DFT results

## Hf<sub>9</sub>TiOs<sub>3</sub>Si (P6<sub>3</sub>/mmc, No. 194)
DFT-r2SCAN results
E<sub>f</sub>: -0.46 eV per atom

## KNa<sub>2</sub>Au<sub>3</sub>Se<sub>3</sub> (P2<sub>1</sub>/m, No. 11)
r2SCAN+rVV10 results
E<sub>f</sub>: -0.71 eV per atom